First-principles data

formula  symmetry  theory  G-modulus [GPa]  Young's modulus (Y) [GPa]
CoScGe  P6̄2m  r2SCAN  70  175
Zr₂GeN  P6₃/mmc  r2SCAN  81  209
AlGa₇Ca₄O₁₆  Pm  r2SCAN  77  197
MgPdPtPb  Cmcm  PBEsol  37  100
Ni4Ge3Si  P21/m  r2SCAN+rVV10  77  200
SnAl₇Cu₂₄  I4/mmm  r2SCAN  42  116
Al₃AuRh  P3m1  r2SCAN  77  197
Ni₄DyAs₂  P4₂/mnm  r2SCAN  70  184
Zr₃Sc₂C₅  R3̄m  r2SCAN  128  316
BaPtSb  P63/mmc  r2SCAN  25  66
InKO₂  R3̄m  r2SCAN  54  139
HfV15B16  Pmm2  r2SCAN  239  557
Ga₂BaTe₄  P4/nbm  r2SCAN+rVV10  15  38
Au₉Ag₂Cu₂₂Pd₃  C2/m  r2SCAN  43  117
BeZn₃Te₄  P3m1  r2SCAN+rVV10  27  70
Sn₄Se₃S₅  P3m1  r2SCAN+rVV10  21  53